At the RPBE//rev-vdW-DF2 level, the reaction Al(C2H5)(EtCp)* → Al(EtCp)* + C2H5* on Al/Ni-terminated NiAl(110) shows an Ea from the adsorbed reactant of 0.26 eV.

At the rev-vdW-DF2 level, the dissociation of adsorbed SiHF₂ into adsorbed SiF₂ and H on Ir(211) (remark: this method missed its lab check; the saddle is mainly another motion than the bond's breaking) shows an Ea from the adsorbed reactant of 0.04 eV.